compound  case  method  remark  ΔBE(Al 2p3/2) vs. the substrate peak [eV]  Al 2p3/2 initial-state shift vs. the substrate line [eV]  final-state relaxation term in BE(Al 2p3/2) − BE(substrate Al 2p3/2) [eV]
amorphous Al2O3 with 7.2 OH per nm²  surface Al atom (bonded to 4 O, and to N of the adsorbate; 1.7 Å below the adsorbate-free surface's top heavy atom) beside intact adsorbed Mo(NtBu)2(NMe2)2, coverage 0.45 per nm²  r2SCAN ΔSCF on r2SCAN+rVV10 geometries  its lab check passed, but had no case like this; one small patch, and a learned potential made the glass; the surface is metastable, as it has a lower form; at best metastable, as a reacted form is lower; a bond of the surface opens  0.37  0.45  -0.08